{"formula": "SrAgSb", "sg": "P63/mmc, No. 194", "xc": "HSE06", "E_f [eV/atom]": -0.86}
{"formula": "Hf2TeBr6", "sg": "P-1, No. 2", "case": "spin polarization neglected", "xc": "r²SCAN+rVV10", "E_f [eV/atom]": -1.44}
{"formula": "Cu4Sc2S5", "sg": "Cmc21, No. 36", "xc": "r²SCAN", "E_f [eV/atom]": -1.13}
{"formula": "Cs2BeTiS4", "sg": "Fddd", "xc": "PBE", "E_f [eV/atom]": -1.35}
{"formula": "Ti3Rh2Cd3", "sg": "P-62m, No. 189", "xc": "r²SCAN", "E_f [eV/atom]": -0.42}
{"formula": "FeGeF6", "sg": "R-3, No. 148", "xc": "r²SCAN", "E_f [eV/atom]": -2.57}
{"formula": "Na2CaCuH5", "sg": "I4/mcm, No. 140", "xc": "r²SCAN", "E_f [eV/atom]": -0.37}
{"formula": "lanthanum nickel manganese oxide", "sg": "P21/c, No. 14", "xc": "HSE06", "E_f [eV/atom]": -2.69}